Simulation summary

Calculations on monoclinic BaAgZnF7 (P2_1/c) with DFT (r2SCAN) yield a modulus of rigidity of 24.3 GPa, a Young's modulus of 64.2 GPa, a Poisson's ratio σ of 0.32, a crystallographic density Dx of 5.34 g/cc, a modulus of hydrostatic compression of 59.0 GPa and a universal anisotropy of 0.47. Calculations on hexagonal CoNi7 (P-6m2) with DFT (r2SCAN) yield a bulk modulus of 219 GPa. Calculations on tetragonal TiNbCuAu (P4mm) with DFT (r2SCAN) yield a ħω_p (intraband, unscreened) of 3.23 eV, a lowest principal unscreened plasma frequency of 2.00 eV, a lowest plasmon energy of 14.60 eV, a solar-weighted absorptance of an optically thick sample of 43 %, a visible light transmittance of a 10 nm film of 14 % and a bandwidth of hyperbolic dispersion of 0.00 eV. With DFT (r2SCAN), we obtain for orthorhombic Ta4Mn3Ru (Pmmm) a modulus of rigidity of 129 GPa, a Young's modulus of 331 GPa, a Poisson's ratio σ of 0.29, a crystallographic density Dx of 14.1 g/cc, a modulus of hydrostatic compression of 260 GPa and a universal anisotropy of 0.30. With DFT (r2SCAN), we obtain for rhombohedral YCuAu4Zn2 (R-3m) a CIE L* of 87, a colour parameter a* of 6, a CIELAB yellow-blue coordinate b* of 5 and a metric chroma C*ab of 8. Calculations on trigonal AcUHfS6 (P-31c) with r2SCAN+rVV10 yield an Ac 6d PDOS per atom integrated over occupied states of 1.5, an Ac 5f PDOS per atom integrated over occupied states of 0.4, an Ac 5f-band center vs. VBM (occupied states) of -2.85 eV, a U 6d PDOS per atom integrated over occupied states of 2.6, a U 5f PDOS per atom integrated over occupied states of 2.8 and a U 5f-band center vs. VBM (occupied states) of -0.90 eV. Calculations on Rb4La3ScSe8 (R-3m) with r2SCAN+rVV10 shifted to the HSE06 gap yield a theoretical onset energy in excess of the band gap Eg of 0.35 eV, a lowest photon energy with direct absorption coefficient α_dir ≥ 10 μm⁻¹ of 3.25 eV, a coefficient of direct absorption for 589 nm light of 0.00 per μm and an ideal solar cell efficiency η (thickness L = 0.5 μm, direct absorption) of 4.6 %. With r2SCAN+rVV10, we obtain for monoclinic TlAgPu2Br8 (P2/m) a size of the spin moment per plutonium atom with spin-orbit interaction included of 4.62 μB. Calculations on tetragonal Pd2MnAl (P4/mmm) with DFT (r2SCAN) yield a CIE L* of 79, a colour parameter a* of 1, a CIELAB yellow-blue coordinate b* of -1 and a metric chroma C*ab of 1. Calculations on orthorhombic diyttrium trisulfide (Pnma) with DFT (r2SCAN) yield a bulk-to-shear modulus ratio of 1.87, a speed of sound (longitudinal) of 5.83 km/s, a sound velocity vT (shear mode) of 3.26 km/s, an average speed of sound of 3.63 km/s, a Debye temperature θD of 387 K and an amorphous limit of the lattice thermal conductivity of 0.88 W m-1 K-1. With r2SCAN+rVV10, we obtain for monoclinic SrCa2PuTe4 (P2/m) a N_4d(EF) of Sr in states/(eV·Sr atom) of 0.16, a N_3d(EF) of Ca in states/(eV·Ca atom) of 0.14, a N_6d(EF) of Pu in states/(eV·Pu atom) of 0.41, a N_5f(EF) of Pu in states/(eV·Pu atom) of 1.13, a N_5s(EF) of Te in states/(eV·Te atom) of 0.001 and a N_5p(EF) of Te in states/(eV·Te atom) of 0.017. Calculations on orthorhombic CsCe2Se5 (Cmcm) with r2SCAN+rVV10 yield a nearest-neighbour Se–Se distance of 2.36 angstrom, a nearest-neighbour bond length d(Ce–Se) of 2.86 angstrom and a nearest-neighbour bond length d(Cs–Se) of 3.71 angstrom. With DFT (r2SCAN), we obtain for tetragonal MgZnGe (P4/nmm) a volume of 17.9 A^3/atom. With DFT (r2SCAN), we obtain for orthorhombic Pd3Pt3Cu2 (Pmmm) a ⟨q_Bader⟩(Pd) of 0.00 e, a ⟨q_Bader⟩(Pt) of -0.28 e and a ⟨q_Bader⟩(Cu) of 0.42 e. Calculations on orthorhombic Ba3Mg4Si4 (Immm) with DFT (r2SCAN) yield a worst-axis resistivity scaling figure of merit ρ0 × λ of 624 ×10⁻¹⁶ Ω m². Calculations on orthorhombic Cs2Rh3S4 (Fmmm) with r2SCAN+rVV10 yield an effective mass of holes in the b direction of 1.4 m_e and a hole effective mass along [100] of 1.9 m_e. Calculations on monoclinic In2SBr (C2/m) with r2SCAN+rVV10 shifted to the HSE06 gap yield a static refractive index n(0) of 2.62, an electronic contribution to the dielectric constant of 6.88, a n at 589 nm of 3.05, a birefringence in the long-wavelength limit of 0.280, an optical birefringence at 589 nm of 0.605 and a lowest photon energy with direct absorption coefficient α_dir ≥ 1 μm⁻¹ of 1.93 eV. With DFT (r2SCAN), we obtain for Bi3IrO7 (Cmcm) a N_6s(EF) of Bi in states/(eV·Bi atom) of 0.073, a N_6p(EF) of Bi in states/(eV·Bi atom) of 0.038, a N_5d(EF) of Ir in states/(eV·Ir atom) of 1.09 and a N_2p(EF) of O in states/(eV·O atom) of 0.19. With DFT (r2SCAN), we obtain for tetragonal Ca2Ir4InSn3 (P-4m2) a modulus of the indium nuclear quadrupole coupling e²Qq/h of 53.5 MHz and a highest pure quadrupole resonance frequency of indium of 8.92 MHz. With r2SCAN+rVV10, we obtain for orthorhombic Sr2ZnAs (Amm2) a formation energy per atom of -0.83 eV per atom. Calculations on CdI2-type vanadium(II) iodide (P-3m1) with r2SCAN+U+rVV10 shifted to the HSE06 gap yield a lowest photon energy with direct absorption coefficient α_dir ≥ 1 μm⁻¹ of 3.80 eV, a theoretical onset energy in excess of the band gap Eg of 0.08 eV, a lowest photon energy with direct absorption coefficient α_dir ≥ 10 μm⁻¹ of 3.98 eV, a coefficient of direct absorption for 589 nm light of 0.00 per μm and an ideal solar cell efficiency η (thickness L = 0.5 μm, direct absorption) of 0.2 %. Calculations on orthorhombic MgIn2 (Immm) with DFT (r2SCAN) yield a worst-axis resistivity scaling figure of merit ρ0 × λ of 9.57 ×10⁻¹⁶ Ω m². Calculations on orthorhombic MgCoCrS4 (Imma) with DFT (r2SCAN) yield an electron m* (∥ a) of 0.71 m_e, an electron mass parallel to the c-axis of 0.80 m_e and a conduction-band effective mass along b of 0.83 m_e. With DFT (r2SCAN), we obtain for NaLi2AlH6 (R3) a formation energy per atom of -0.30 eV per atom.